First-principles data

Within HSE06 on r²SCAN+rVV10 geometries, Zn/Sn co-doped zinc-blende GaN (8.33% Zn and 8.33% Sn, as fractions of cation sites) (fully relaxed, single Ga40Zn4Sn4N48 SQS) (remark: not checked against measurements) is found to have a ΔEv relative to wurtzite (anion alignment) of 0.14 eV and a CBM offset from the wurtzite phase with alignment at the anions of -0.07 eV.
B3 (zinc blende) AlN with 8.33% of the anion sites substituted by As (Al48N44As4 supercell, zero stress) was studied in HSE06 on r²SCAN+rVV10 geometries (remark: not checked against measurements), where its ΔEv relative to wurtzite (anion alignment) equals 0.86 eV and its CBM offset from the wurtzite phase with alignment at the anions equals -1.42 eV.